First-principles data

According to DFT-HSE06, 2% biaxially tensile-strained free-standing ML 2H-MoS2 containing one P_S defect (remark: not checked against measurements) has a formation energy when neutral (from black P and α-S) of 1.93 eV. According to rev-vdW-DF2, Nb on W's site beside C on S's site in free-standing monolayer 2H-WS2 (remark: a lower bound, as the guest's own compounds aren't counted; not checked against measurements) has a formation energy when neutral (W-rich, with Nb from bcc Nb and C from graphite) of 1.99 eV and a formation energy when neutral (S-rich, with Nb from bcc Nb and C from graphite) of 0.74 eV.